DFT results

## orthorhombic scandium gallium aluminum nitride (Sc2Ga3AlN6) in Cmmm
PBEsol results
remark: without LO-TO splitting
highest Γ-point phonon frequency: 697 cm⁻¹

## orthorhombic cadmium mercury sulfide (Cd3HgS4) in Cmmm
PBEsol results
lowest optical phonon frequency at Γ (imaginary shown as negative): -117.0 cm⁻¹

## rhombohedral CsClF6 in R-3m
LDA results
computed Eg^dir: 3.254 eV

## Al2NP in P3m1, +1% biaxial strain in the (0001) plane, other dimensions held
BLYP results
remark: doubtful: the gap is so narrow that the bands may be crossed or inverted
computed Eg^dir: 0.123 eV

## triclinic tin tungsten sulfide (SnWS4) in P1
HSE06 results
N(E) within ~0.4 eV of EF: 0.228 states/eV per atom

## rhombohedral potassium silver antimonide (K3Ag3Sb2) in R-3m
PET-MAD-S 1.6 (machine-learned potential) results
elastic constant C44: 11.37 GPa
ν (Hill average): 0.295
polycrystalline longitudinal elastic wave velocity vl: 2.655 km/s
isotropic aggregate VS: 1.432 km/s
Debye temperature (elastic): 151.0 K

## monoclinic InTaO4 (indium tantalate) in C2/m
HSE03 results
computed Eg^dir: 5.373 eV

## monoclinic hafnium tin oxide (HfSn3O8) in P2/m
DD-PBE0 results
computed Eg^dir: 4.089 eV

## tungstenite (tungsten disulfide) in P6_3/mmc, +3.6% [0001]/[11-20] shear strain
r2SCAN+D3(BJ) results
strain energy: 1.218 meV atom⁻¹
shear stress: 0.573 GPa

## MgLaCuP2 in P3m1
LDA results
lowest optical phonon frequency at Γ (imaginary shown as negative): 106.4 cm⁻¹

## AuAgCl6 in R-3
r2SCAN results
remark: without LO-TO splitting
highest Γ-point phonon frequency: 308 cm⁻¹

## tetragonal Hf2Si2SeS in P4mm
PET-OMAD-S (machine-learned potential) results
average volume per atom: 17 Å3/atom

## tetragonal RuIrGa2 intermetallic in P4/mmm
PET-OMAD-S (machine-learned potential) results
Hill-averaged shear modulus GH: 91.57 GPa
Young's modulus E in the Hill approximation: 240.6 GPa
highest phonon frequency at q = 0 for the cell used in the calculation: 258.1 cm⁻¹
ΔE_mix vs. Pm-3m IrGa and Pm-3m RuGa: -54.56 meV atom⁻¹
ν (Hill average): 0.314
polycrystalline longitudinal elastic wave velocity vl: 5.035 km/s

## Heusler FeCo2Ge, +0.8% uniaxial deformation along [111]
r2SCAN results
lowest optical phonon frequency at Γ (imaginary shown as negative): 208.7 cm⁻¹

## Ti8CN in Fm-3m
vdW-DF-cx results
N(E) within ~0.4 eV of EF: 1.181 states/eV per atom

## tetragonal strontium gold antimonide (Sr2AuSb) in I4/mmm
LDA results
average volume per atom: 28 Å3/atom

## tetragonal HfSc2Ru3 intermetallic in P4/mmm
PBEsol results
basal-plane ρλ: 8.123 10⁻¹⁶ Ω m²
ρ × λ parallel to the c axis: 8.641 10⁻¹⁶ Ω m²
ν (Hill average): 0.305
polycrystalline longitudinal elastic wave velocity vl: 5.319 km/s
isotropic aggregate VS: 2.816 km/s
Debye temperature (elastic): 371.1 K

## tetragonal Ag2CuSbTe4 in I-42m
r2SCAN results
ΔEf: -0.1 eV/atom

## tetragonal scandium aluminum nitride (Sc3AlN4) in I4/mmm, biaxially strained by -0.5% in the (001) plane
HSE06 results
strain perpendicular to the (001) plane: 0.318 %

## rhombohedral AgGaSe2 (silver gallium selenide) in R-3m, lattice parameters set to AgInSe2 values
r2SCAN results
mean nearest-neighbor separation: 2.772 Å
⟨d⟩ from the Ga site to its 6 NNs: 2.713 Å

## trigonal Ba3P2O2Se6 in P-3m1, biaxially strained by +0.75% in the (0001) plane
r2SCAN results
strain perpendicular to the (0001) plane: -0.374 %

## tetragonal lanthanum manganese arsenide (LaMnAs) in P4/nmm
PBEsol+DMFT results
maximum long-time d-shell magnetic moment in the paramagnetic phase: 2.815 μB
max. d-shell μ_inst: 3.183 μB

## monoclinic KTlCu4Nb2S8 in Pm
HSE06 results
computed Eg^dir: 2.583 eV

## SeTe2 in P1, -1% biaxial strain in the (001) plane
HSE06+D3 results
remark: without LO-TO splitting
highest Γ-point phonon frequency: 196 cm⁻¹